First-principles data

bare AlN(10-10), O atom (bonded to C, and to Al of the surface) of intact adsorbed hexafluoroacetylacetone (enol), coverage 1.08 per nm² by r²SCAN ΔSCF on r²SCAN+rVV10 geometries (remark: its lab check passed, but had no case like this; at best metastable, as a reacted form is lower) → core-level O 1s binding energy (from the vacuum level of the adsorbate-free surface, calibrated to one measured line) 536.82 eV
amorphous indium gallium zinc oxide with an atomic ratio of In:Ga:Zn = 2:1:3, O atom (neighbours Ga at 1.92 Å (which has 4 O), In at 2.19 Å (6 O), In at 2.21 Å (5 O), In at 2.43 Å (6 O); 2.69 Å from the defect) at an O vacancy (charge +2; the missing O was bonded to 3 In and 1 Zn; nearest metals In at 2.2 Å, Zn at 2.4 Å, In at 2.4 Å, In at 2.5 Å and Zn at 2.8 Å) by HSE06 ΔSCF on r²SCAN geometries (remark: not checked against measurements; a learned potential made the glass; without the cell's charged background, about 0.2 eV higher per unit of positive charge) → core-level O 1s binding-energy shift (relative to its element's mean in the defect-free film) 0.74 eV